First-principles data

## amorphous In-Zn oxide (In:Zn = 2:1), In atom (bonded to 5 O; 3.68 Å from the defect) at interstitial H (charge +1; as a hydroxyl; nearest metals In at 2.6 Å, Zn at 2.6 Å, In at 2.7 Å, In at 2.7 Å and In at 3.0 Å)
DFT-r2SCAN results
remark: not checked against measurements; a learned potential made the glass; includes a lasting rearrangement of the glass; without the cell's charged background, about 0.2 eV higher per unit of positive charge; with the core hole its sign may differ
In 1s XPS binding energy shift (initial-state approximation) referenced to the mean of all In sites in the defect-free film: -0.30 eV
change in the atom's initial-state In 1s binding energy on introducing the defect: -0.06 eV

## a-InGaZnO (In:Ga:Zn = 3:2:1), In atom (bonded to 5 O; to 6 O without the defect; 3.84 Å from the defect) at interstitial H (charge -1; as a hydroxyl; nearest metals In at 2.6 Å, Ga at 2.6 Å, In at 2.6 Å, In at 2.6 Å and Ga at 2.9 Å)
DFT-r2SCAN results
remark: not checked against measurements; a learned potential made the glass; it may ionize in a larger cell; metals trap two of the electrons, and in HSE06 such forms are almost never as stable as charge +1; without the cell's charged background, about 0.2 eV higher per unit of positive charge; with the core hole its sign may differ
In 1s XPS binding energy shift (initial-state approximation) referenced to the mean of all In sites in the defect-free film: -0.19 eV
change in the atom's initial-state In 1s binding energy on introducing the defect: -0.27 eV

## non-crystalline In-Ga oxide of metal composition In:Ga = 2:1, In atom (bonded to 5 O; to 6 O without the defect; 2.68 Å from the defect) at an O vacancy (charge +2; the missing O was bonded to 4 In; nearest metals In at 2.1 Å, In at 2.2 Å, In at 2.4 Å, In at 2.7 Å and In at 3.2 Å)
DFT-r2SCAN results
remark: not checked against measurements; a learned potential made the glass; without the cell's charged background, about 0.2 eV higher per unit of positive charge; with the core hole its sign may differ
In 1s XPS binding energy shift (initial-state approximation) referenced to the mean of all In sites in the defect-free film: -0.30 eV
change in the atom's initial-state In 1s binding energy on introducing the defect: -0.18 eV

## a-InGaZnO (In:Ga:Zn = 10:1:1), In atom (bonded to 5 O; 3.64 Å from the defect) at an O vacancy (charge +2; the missing O was bonded to 2 In and 1 Zn; nearest metals Zn at 1.9 Å, In at 2.2 Å, In at 2.3 Å, In at 3.2 Å and In at 3.5 Å)
DFT-r2SCAN results
remark: not checked against measurements; a learned potential made the glass; without the cell's charged background, about 0.2 eV higher per unit of positive charge; with the core hole its sign may differ
In 1s XPS binding energy shift (initial-state approximation) referenced to the mean of all In sites in the defect-free film: 0.17 eV
change in the atom's initial-state In 1s binding energy on introducing the defect: 0.15 eV

## a-InGaZnO (In:Ga:Zn = 4:1:1), In atom (bonded to 5 O; to 6 O without the defect; 3.47 Å from the defect) at interstitial H (charge -1; as H on metal; nearest metals In at 1.8 Å, In at 3.1 Å, In at 3.4 Å, In at 3.5 Å and In at 3.5 Å)
DFT-r2SCAN results
remark: not checked against measurements; a learned potential made the glass; usually not the lowest form at this charge; without the cell's charged background, about 0.2 eV higher per unit of positive charge; with the core hole its sign may differ
In 1s XPS binding energy shift (initial-state approximation) referenced to the mean of all In sites in the defect-free film: 0.13 eV
change in the atom's initial-state In 1s binding energy on introducing the defect: 0.05 eV